Calculated properties

PBE+D3(BJ) gives bismuth telluride chloride (P6_3mc) (ε_biax = +4.5% in the (0001) plane) a cell volume per atom of 33.2 Å³ per atom. DFT (r2SCAN) gives YRu2Si2 (I4/mmm) (at 12 GPa) a cell volume per atom of 15.5 Å³ per atom. MACE-MPA-0 (machine-learned potential) gives SrCaZr2O6 (Pmm2) a Voigt–Reuss–Hill shear modulus of 45.16 GPa and an E_VRH of 120.4 GPa. DFT (PBEsol) predicts that AsAlN2 (P3m1) has a calculated bandgap of 0.00 eV. DFT (PBE) predicts that Ni8Mn8Nb6Si7 (Fm-3m) has a cell volume per atom of 12.6 Å³ per atom. DFT-LDA gives Al3NiCoIr (P3m1) an E_f of -0.73 eV/atom. DFT (PBE) gives ZnHgSeTe (R3m) (+2% strain applied along the [11-20] axis) a lattice parameter a of 4.395 Å, a c-axis lattice parameter of 21.36 Å, a ρ_calc of 6.498 g/cm3, a mean nearest-neighbour (NN) spacing of 2.587 Å, a shortest Te nearest-neighbour distance of 2.684 Å and a longest center-to-vertex distance in the Te coordination polyhedron of 2.847 Å. DFT (PBEsol) predicts that ZnPtZr4 (C2/m) (+1% strain applied along the [100] axis) has a cell volume per atom of 19.6 Å³ per atom. DFT (r2SCAN) predicts that SrHfAs6 (Cm) has a density of states within about 0.2 eV of the Fermi energy of 0.360 states/eV per atom. DFT (PBE) predicts that Zn5MgO6 (R3) has a harmonic average of the effective mass of holes over crystal directions of 0.601 mₑ. DFT-LDA gives Ti3Zr4HfSi8 (Pm) a calculated bandgap of 0.00 eV. DFT-LDA gives Se3Cl2 (P2_1/c) (remark: doubtful: it includes the strain energy of another functional's geometry) an E_f of -0.27 eV/atom. GW (G₀W₀@PBE) predicts that orthorhombic iron diselenide has a calculated bandgap of 0.62 eV. Experimentally, it has a band gap of 1.0 eV (orthorhombic). HSE06@PBE predicts that ZnCd3Se4 (P3m1) (+3% [11-20]/[1-100] shear strain) has a calculated Eg^dir of 1.298 eV. DFT (PBE) predicts that NiPtSi2 (Pmn2_1) (ε_biax = -2.4% in the (010) plane) has a lattice parameter a of 3.437 Å, a cell parameter along the b axis of 5.545 Å, a c-axis lattice parameter of 5.697 Å, a ρ_calc of 9.481 g/cm3, a mean nearest-neighbour (NN) spacing of 2.348 Å and a shortest Ni nearest-neighbour distance of 2.334 Å. DFT (PBE) predicts that SnSiGe2 (P3m1) (P3m1 ordering, 33% unlike pairs) has a ρ_calc of 4.698 g/cm3, a mean nearest-neighbour (NN) spacing of 2.501 Å, a lattice parameter a of 4.178 Å and a c-axis lattice parameter of 20.49 Å. DFT (r2SCAN) predicts that a sheet of ZrSSe (remark: doubtful) has an electron affinity (EA) of 5.08 eV. DFT (PBEsol) gives Ag2PdSn (F-43m) a ρ_calc of 10.66 g/cm3, a mean nearest-neighbour (NN) spacing of 2.815 Å, a lattice parameter a of 6.500 Å and a Pd-site bond length averaged over the 8 nearest neighbours of 2.815 Å. HSE03 gives elpasolite ScLiK2F6 (Fm-3m) (under 6 GPa pressure) a calculated bandgap of 9.11 eV. TPSS gives Sn3GeO8 (Immm) (ε_biax = +1% in the (100) plane) an electron effective mass m* of 0.19 mₑ. MACE-MPA-0 (machine-learned potential) predicts that SnGeSeTe (R3m) (ε_biax = +3% in the (0001) plane) has an energy difference ΔE with respect to the unstrained lattice of 7.295 meV per atom and a half-trace of the in-plane stress tensor (compression negative) of 1.413 GPa. PET-OMat-S (machine-learned potential) predicts that GeSi2N4 (Pm) (-3% biaxial strain in the (100) plane) has an energy difference ΔE with respect to the unstrained lattice of 27.10 meV per atom and a half-trace of the in-plane stress tensor (compression negative) of -13.13 GPa. DFT (PBEsol) predicts that ZnMg2O3 (I4/mmm) (ε_biax = -0.8% in the (001) plane) has a cell volume per atom of 9.4 Å³ per atom. PET-OMat-S (machine-learned potential) predicts that YVO3 (Pnma) (started as P21/c) has a ΔE relative to Pnma of 0.14 meV per atom.